Simulation summary

| crystal | space group | case | functional | remark | substitution energy E$_{sub}$ [eV] |
|---|---|---|---|---|---|
| hexagonal SrCaPd$_4$Sn$_2$ | P$\bar{6}$m2, #187 | point defect $\mathrm{In_{Sn}}$, 1 of 8 replaced | DFT (r2SCAN) | - | 0.17 |
| tetragonal SrMg$_2$H$_6$ | P4/mmm, #123 | point defect $\mathrm{Au_{Mg}}$, 1 of 8 replaced | DFT-PBEsol | - | 2.43 |
| tetragonal ScW$_2$Al$_4$ | I4/mmm, #139 | point defect $\mathrm{Zn_{Al}}$, 1 of 16 replaced | DFT (r2SCAN) | - | 0.44 |
| B2 CoAl | Pm$\bar{3}$m, #221 | point defect $\mathrm{Ge_{Al}}$, 1 of 16 replaced | BEEF-vdW | - | 1.10 |
| chalcopyrite CuGaTe$_2$ | I$\bar{4}$2d, #122 | point defect $\mathrm{Bi_{Cu}}$, 1 of 8 replaced | DFT-PBEsol | doubtful | 2.47 |
| hexagonal Zr$_2$AuC | P6$_3$/mmc, #194 | point defect $\mathrm{B_{C}}$, 1 of 8 replaced | PET-OMAD-S (machine-learned potential) | - | 1.09 |
| tetragonal ScFe$_2$Al$_4$ | I4/mmm, #139 | point defect $\mathrm{Zn_{Al}}$, 1 of 16 replaced | hybrid DFT (HSE06) | - | 0.18 |
| Y2CuGa | P4/mmm | Sn substituting for Ga, 1 in 8 | BEEF-vdW | doubtful: it includes the strain energy of another functional's geometry | -0.03 |
| Ta3V2CN4 | P-6m2 | Zr substituting for Ta (site 1 of 2), 1 in 12 | DFT-PBEsol | - | 0.26 |
| orthorhombic Cd$_2$Zn$_2$S$_3$Se | Amm2, #38 | point defect $\mathrm{I_{S}}$ (site 2 of 2), 1 of 12 replaced | DFT (r2SCAN) | - | 1.97 |
| MgFe2 | Fd-3m | Pb substituting for Mg, 1 in 8 | AM05 | doubtful: it includes the strain energy of another functional's geometry | 0.73 |
| trirutile WV$_2$O$_6$ | - | point defect $\mathrm{Sn_{V}}$, 1 of 8 replaced | DFT (LDA) | doubtful: it includes the strain energy of another functional's geometry | 3.34 |
| hexagonal Sr$_2$PdCuAs$_2$ | P$\bar{6}$m2, #187 | point defect $\mathrm{La_{Sr}}$, 1 of 8 replaced | OFR2 | doubtful: it includes the strain energy of another functional's geometry | -0.77 |
| trigonal ordered Sc$_{0.25}$Al$_{0.75}$N | P3m1, #156 | point defect $\mathrm{Si_{Al}}$ (site 4 of 6), 1 of 18 replaced | DFT-PBEsol | - | 1.60 |
| minium (Pb$_3$O$_4$) | - | point defect $\mathrm{Cd_{Pb}}$ (3-fold site), 1 of 12 replaced | DFT (r2SCAN) | - | 0.83 |
| cubic KTaO$_3$ | Pm$\bar{3}$m, #221 | point defect $\mathrm{Sn_{Ta}}$, 1 of 8 replaced | r2SCAN+D3(BJ) | doubtful: it includes the strain energy of another functional's geometry | 6.77 |
| rhombohedral CaAl$_2$B$_2$O$_7$ | R32, #155 | point defect $\mathrm{Ga_{Al}}$, 1 of 8 replaced | hybrid DFT (HSE06) | - | 3.06 |
| Nb3Se4 | P63/m | Te substituting for Se (6-fold site), 1 in 24 | r2SCAN+SOC | doubtful: it includes the strain energy of another functional's geometry | 1.31 |
| monoclinic SiSe$_2$ | P2$_1$/c, #14 | point defect $\mathrm{Re_{Si}}$ (site 2 of 2), 1 of 8 replaced | MACE-MPA-0+D3(BJ) (machine-learned potential) | - | 2.09 |
| monoclinic Ru$_2$NiCuAl$_4$ | Cm, #8 | point defect $\mathrm{Fe_{Ni}}$, 1 of 4 replaced | hybrid DFT (HSE06) | doubtful: it includes the strain energy of another functional's geometry | 1.90 |
| trigonal ScZr$_3$Zn$_8$ | P3m1, #156 | point defect $\mathrm{Mg_{Zr}}$ (next to 12 Zn and 4 Zr), 1 of 9 replaced | r2SCAN+SOC | - | 0.47 |
| orthorhombic Sc$_2$Nb$_3$Ge$_3$ | Amm2, #38 | point defect $\mathrm{Sb_{Ge}}$ (site 2 of 4), 1 of 12 replaced | r2SCAN+rVV10 | doubtful: it includes the strain energy of another functional's geometry | 0.46 |
| D019 WIr$_3$ | - | point defect $\mathrm{Fe_{Ir}}$, 1 of 18 replaced | hybrid DFT (HSE06) | - | 0.44 |
| Cd4SSeTe2 | Amm2 | bromine dopant on a selenium site (Br_{Se}), 1 in every 4 substituted | hybrid DFT (HSE06) | doubtful: it includes the strain energy of another functional's geometry | 0.88 |
| Te$_2$As$_2$S | - | point defect $\mathrm{Sb_{Te}}$ (site 1 of 2) in a sheet, 1 of 12 replaced | DFT (r2SCAN) | doubtful: it includes the strain energy of another functional's geometry | 0.65 |
| triclinic CuPbF$_6$ | P$\bar{1}$, #2 | point defect $\mathrm{Ga_{Cu}}$, 1 of 4 replaced | DFT (r2SCAN) | - | -3.89 |
| tetragonal InSb$_2$O$_4$Br | P4/mmm, #123 | point defect $\mathrm{Se_{Br}}$, 1 of 4 replaced | DFT (LDA) | doubtful: it includes the strain energy of another functional's geometry | 2.12 |
| trigonal Hf$_3$RhCu$_2$Al$_3$ | P31m, #157 | point defect $\mathrm{Fe_{Rh}}$, 1 of 6 replaced | hybrid DFT (HSE06) | - | 3.42 |
| rhombohedral Sc$_7$CBr$_{12}$ | R3, #146 | point defect $\mathrm{I_{Br}}$ (site 3 of 4), 1 of 24 replaced | PET-MAD-S 1.6 (machine-learned potential) | - | 0.82 |
| cubic TiF$_3$ | Pm$\bar{3}$m, #221 | point defect $\mathrm{Hf_{Ti}}$, 1 of 8 replaced | BLYP | doubtful: it includes the strain energy of another functional's geometry | -0.76 |
| Li3NbO4 | I-43m | Ge substituting for Nb, 1 in 4 | DFT (r2SCAN) | - | 6.65 |
| trigonal SrBeSbH | P3m1, #156 | point defect $\mathrm{Bi_{Sb}}$, 1 of 9 replaced | DFT-PBEsol | - | 0.53 |